Calculated properties

transition-state theory on rev-vdW-DF2//r²SCAN+rVV10 gives RuO4 adsorbed on a full inhibitor layer of octylphosphonic acid (bound by OctPO3H2 → PC8H18O3* + ½ H2; 5.7 per nm²) on pristine Ru(0001) (1.57 nm² cell) (remark: not checked against measurements; with estimated vibrations) an E_a(molecular desorption, 250 °C) in the Arrhenius rate law of 0.70 eV, a base-10 logarithm of the rate constant for desorption of the intact molecule in s⁻¹ at 150 °C of 7.0, a base-10 logarithm of the rate constant for desorption of the intact molecule in s⁻¹ at 250 °C of 8.6 and a base-10 logarithm of the rate constant for desorption of the intact molecule in s⁻¹ at 350 °C of 9.7.
r²SCAN+rVV10 predicts that the reaction Mo(CO)2(NO)* + H2 → Mo(CO)(NO)(H2)* + CO on methylated amorphous SiO2 (a model of SiOCH), with 2.8 Si-CH3 and 1.4 OH per nm², carrying the product of O-H* + Mo(MeCp)(CO)2(NO) → O-Mo(CO)2(NO)* + MeCpH (1.45 nm² cell) (remark: not checked against measurements; a lower path may exist; one patch of a glass that a learned potential made; the slab may have a lower form) has an energy barrier with respect to the adsorbed state of 1.93 eV and an apparent activation energy relative to the separated reactants of 1.88 eV.
transition-state theory on ωB97M-V//r²SCAN+rVV10 gives the reaction [C2H5O]* + Hf(MeCp)2Me(OMe) → Me* + [C2H5O]Hf(MeCp)2(OMe) (Hf(MeCp)2Me(OMe) = methoxo(methyl)bis(methylcyclopentadienyl)hafnium) at a full inhibitor layer of ethanol (bound by EtOH + OH* → C2H5O* + H2O; 5.9 per nm²), less one molecule per cell, on amorphous HfO2 film surface with an areal OH density of 6.7/nm² (1.19 nm² cell, gas at 10 Pa) (remark: not checked against measurements; from a constrained structure, not a true saddle; one patch of a glass that a learned potential made; with estimated vibrations) a log10 of net reaction events per site per second at 150 °C, disregarding competing reactions of -24.0, a log10 of net reaction events per site per second at 250 °C, disregarding competing reactions of -20.2 and a log10 of net reaction events per site per second at 350 °C, disregarding competing reactions of -17.6.
r²SCAN+rVV10 gives the reaction MoO2Cl2 → MoO2Cl* + Cl* at a full inhibitor layer of octylphosphonic acid (bound by OctPO3H2 → PC8H18O3* + ½ H2; 5.0 per nm²), less one molecule per cell, on TiN(100) (clean surface) (1.78 nm² cell) (remark: not checked against measurements; its electronic state is in doubt) a ΔE, separated reactants → adsorbed products of -0.13 eV.
transition-state theory on rev-vdW-DF2//r²SCAN+rVV10 gives the reaction SiH(NMe2)3 → SiH(NMe2)2* + NMe2* (SiH(NMe2)3 = tris(dimethylamino)silane) at a full inhibitor layer of butanethiol (bound by BuSH → C4H9S* + ½ H2; 6.1 per nm²) on pristine W(110) (1.48 nm² cell, gas at 10 Pa) (remark: not checked against measurements; from a constrained structure, not a true saddle; the final products' energy is unknown; with estimated vibrations) a log10 of net reaction events per site per second at 150 °C, disregarding competing reactions of -115.1, a log10 of net reaction events per site per second at 250 °C, disregarding competing reactions of -93.9 and a log10 of net reaction events per site per second at 350 °C, disregarding competing reactions of -79.5.
transition-state theory on r²SCAN+rVV10 predicts that the reaction Ru(EtCp)2 → C14H17Ru* + H* (by C-H scission; Ru(EtCp)2 = bis(ethylcyclopentadienyl)ruthenium) at a full inhibitor layer of butylsilane (bound by SiH3(nBu) → SiC4H11* + ½ H2; 6.1 per nm²) on pristine Cu(111) (1.48 nm² cell, gas at 10 Pa) (remark: not checked against measurements; a surface atom is drawn up, over an unknown barrier; from a constrained structure, not a true saddle; the final products' energy is unknown; with estimated vibrations) has a log10 of net reaction events per site per second at 150 °C, disregarding competing reactions of -56.4, a log10 of net reaction events per site per second at 250 °C, disregarding competing reactions of -45.8 and a log10 of net reaction events per site per second at 350 °C, disregarding competing reactions of -38.5.